Q: What does rev-vdW-DF2//r2SCAN+rVV10 give for the reaction B-N-H* + AlMe3 → B-N-AlMe2* + CH4 (next cycle's ligand exchange; following N-H* + BCl3 → N-BCl2* + HCl and then N-BCl2* + NH3 → N-BCl(NH2)* + HCl and then N-BCl(NH2)* + NH3 → N-B(NH2)2* + HCl; the grafted B is bonded to one NH of the surface) on β-Si₃N₄(0001) surface with 6.0 NH₂/nm² and 6.0 NH/nm² (cell area 1.50 nm²) (remark: not checked against measurements)?
A: The E(pre-reaction complex) − E(surface) − E(gas-phase reactant) is -1.33 eV, the energy of reaction ΔEr (reactants and products both separated) is -1.78 eV, the net energy change from isolated reactants to isolated products at the most favorable site examined is -1.89 eV, the pre-desorption reaction energy E_rxn (vs. separated reactants) is -1.87 eV and the energy change on desorption of the product molecule (adsorbed → gas) is 0.09 eV.

Q: What does RPBE//r2SCAN+rVV10 give for the reaction B(C2H5)3(g) + H* → B(C2H5)2* + C2H6(g) (exchange with a surface group; the molecule's C atom bonds to the surface group's H atom, and the rest of the molecule stays on the surface) at a surface Al atom on H-covered AlN(0001) (H on three top atoms in four, 1.00 nm² cell) (remark: not checked against measurements)?
A: The E(pre-reaction complex) − E(surface) − E(gas-phase reactant) is 0.41 eV, the energy of reaction ΔEr (reactants and products both separated) is 0.24 eV, the pre-desorption reaction energy E_rxn (vs. separated reactants) is 0.35 eV and the energy change on desorption of the product molecule (adsorbed → gas) is -0.11 eV.

Task: estimate the HSE06-D3(BJ)//r2SCAN+rVV10 result for the etch step (*Si)2(*SiCl)SiCl + Cl(g) → (*Si)(*SiCl)SiCl2 + *Si (Cl• breaking the Si-Si back bond; doped with P; P in place of a subsurface Si, two bonds from the site) on Si(100)(2×1)-Cl, one Cl atop each dimer atom (1.18 nm² supercell) (remark: not checked against measurements; the radical is already chemically bound; without the halogen atom's spin-orbit coupling).
Answer: E_ads of the reactant prior to reaction (more negative = stronger binding) -2.56 eV

Task: estimate the HSE06-D3(BJ)//r2SCAN+rVV10 result for the reaction GeH3SiH3(g) → GeH2SiH3* + H* (dissociative adsorption) at the two atoms of one dimer (bare Ge and bare Ge) on unpassivated, adsorbate-free Ge(001) surface, 2×1 (2.56 nm² supercell) (remark: not checked against measurements).
Answer: adsorption energy before reaction, E(adsorbed) − E(separated) -0.78 eV and energy change on going from the separated reactants to the product -2.09 eV

Q: What does rev-vdW-DF2//r2SCAN+rVV10 give for the reaction O-H* + AlMe3 → O-AlMe2* + CH4 (first ligand exchange) on α-quartz SiO₂(101̄0) with 7.6 vicinal silanols per nm² (1.31 nm² supercell) (remark: not checked against measurements)?
A: The adsorption energy before reaction, E(adsorbed) − E(separated) is -0.94 eV, the E_rxn (separated products vs. separated reactants) is -2.61 eV, the pre-desorption reaction energy, from separated reactants to adsorbed products is -2.75 eV and the energy needed to release the adsorbed product into the gas phase is 0.14 eV.

Q: What does RPBE//r2SCAN+rVV10 give for the reaction AsH2C(CH3)3(g) + Cl* → AsHC(CH3)3* + HCl(g) (exchange with a surface group; the molecule's H atom bonds to the surface group's Cl atom, and the rest of the molecule stays on the surface) at a surface Al atom on otherwise unpassivated AlAs(110) surface (H bonded to a neighbouring As, A = 1.36 nm² per cell) (remark: not checked against measurements)?
A: The adsorption energy before reaction, E(adsorbed) − E(separated) is -0.31 eV and the E_rxn (separated products vs. separated reactants) is 1.55 eV.

Task: estimate the r2SCAN+rVV10 result for the ligand transfer F* + BCl3 → Cl* + BFCl2, which hands Cl to the added Al atom (originally bonded to 5 F; already with 1 Cl in place of as many F) on alpha-AlF₃ (011̄2) slab with one surplus AlF₃ formula unit on the surface (1.92 nm² supercell) (remark: not checked against measurements).
Answer: E_ads of the reactant prior to reaction (more negative = stronger binding) -1.11 eV, reaction energy at infinite separation of both reactants and products -0.04 eV, energy of the adsorbed product state with respect to the separated reactants -0.72 eV and energy of the desorbed gaseous product relative to its adsorbed state 0.68 eV

Task: estimate the rev-vdW-DF2//r2SCAN+rVV10 result for the etch step (*Ge)2(*SiF)GeF + HF(g) → (*Ge)2GeF2 + *SiHF (HF breaking the Ge-Si dimer bond) on Si0.5Ge0.5(100)-(2×1), with one F on each dimer atom (1.22 nm² cell) (remark: not checked against measurements; one random arrangement of the alloy).
Answer: E_ads of the reactant prior to reaction (more negative = stronger binding) -0.49 eV